1. RbGaAsH (P3m1): PET-OMat-S (machine-learned potential) formation energy -0.37 eV atom⁻¹
2. SiWCN (P3m1): GGA-PBEsol formation energy -0.11 eV atom⁻¹
3. HfNbBN (R3m): MACE-MPA-0 (machine-learned potential) formation energy -1.03 eV atom⁻¹
4. NbAlCo₄ (F-43m): TM (remark: doubtful) formation energy -0.21 eV atom⁻¹
5. CuAu₃In₈ (Pm-3m): GGA-PBEsol formation energy -0.19 eV atom⁻¹
6. In₃AlSb₃As (Pmm2): r²SCAN formation energy -0.28 eV atom⁻¹
7. AgInGeSe₄ (I-4): PET-OMat-S (machine-learned potential) formation energy -0.37 eV atom⁻¹
8. BiGaSO₆ (P312): LDA (remark: doubtful: it includes the strain energy of another functional's geometry) formation energy -1.63 eV atom⁻¹
9. Nb₂IrAl₃ (P6₃/mmc): PET-OMat-S (machine-learned potential) formation energy -0.61 eV atom⁻¹
10. CuGePAs (R3m): r²SCAN formation energy -0.04 eV atom⁻¹
11. Cs₃FCl₂ (P-3m1): HSE formation energy -2.26 eV atom⁻¹
12. LaYH4 (P4/mmm), 1 + 1 superlattice: SevenNet-l3i5 (machine-learned potential) formation energy -0.65 eV atom⁻¹
13. InPO₄ (indium phosphate) (F-43m): LDA formation energy -2.16 eV atom⁻¹
14. TiWN₂ (P-6m2): GGA-PBEsol formation energy -0.99 eV atom⁻¹
15. Sc₂SbS (R3m): LDA formation energy -1.44 eV atom⁻¹
16. CoPb₂I₆ (C2/m): MS0 (remark: doubtful: it includes the strain energy of another functional's geometry) formation energy -0.62 eV atom⁻¹
17. Nb₃Al₅ (Pmmm): MACE-MPA-0 (machine-learned potential) formation energy -0.32 eV atom⁻¹
18. Sc₂PN (R-3m): N12 formation energy -1.44 eV atom⁻¹
19. ordered Sn₀.₁₂₅Ge₀.₇₅Si₀.₁₂₅ (P3m1): AM05 (remark: doubtful: it includes the strain energy of another functional's geometry) formation energy 0.06 eV atom⁻¹
20. LiAgTa2O6 (R3): MACE-MPA-0+D3(BJ) (machine-learned potential) formation energy -2.53 eV atom⁻¹
21. Rb₃K₂AgSb₂ (R-3m): LDA formation energy -0.44 eV atom⁻¹
22. Ag₃Cu₂ (C2/m): optB88-vdW (remark: doubtful: it includes the strain energy of another functional's geometry) formation energy 0.09 eV atom⁻¹
23. MoRh6Sn (P4/mmm): r²SCAN formation energy -0.29 eV atom⁻¹
24. In2Ga2S3Te (P3m1): rVV10 formation energy -0.54 eV atom⁻¹
25. AgLu₂AsSe₂ (I-4m2): PET-OMAD-S (machine-learned potential) formation energy -0.84 eV atom⁻¹
26. EuCuSF (P4/nmm): GGA-PBEsol formation energy -2.09 eV atom⁻¹
27. Pb2SeTe (Pmmn): r2SCAN+SOC formation energy -0.48 eV atom⁻¹
28. Cu2InGaSe2Te2 (C2): GGA-PBEsol formation energy -0.31 eV atom⁻¹
29. LuNbS₄ (C2/c): r²SCAN formation energy -1.51 eV atom⁻¹
30. Ti₂Zr₂GeSi (P4mm): MACE-MPA-0 (machine-learned potential) formation energy -0.48 eV atom⁻¹
31. Ta2CO (P-3m1): GGA-PBEsol formation energy -0.93 eV atom⁻¹
32. W3TaGeSi7 (P4mm): vdW-DF3-opt2 formation energy -0.30 eV atom⁻¹